Q: What does DFT-r2SCAN give for Fe5Al4Si (P4/mmm)?
A: The electronic DOS in a window of about ±0.2 eV centered on the Fermi energy is 0.792 states/eV per atom, the spin polarisation of the electronic states near the Fermi level is -69.22 % and the largest local spin magnetic moment μ_spin is 0.943 Bohr magnetons.

Task: estimate the BEEF-vdW result for a (0 1 0)-oriented surface of orthorhombic Pd6Cu5Ge (No. 65) (6.3 Å thick) (remark: doubtful).
Answer: electronic DOS in a window of about ±0.2 eV centered on the Fermi energy 0.403 states/eV per atom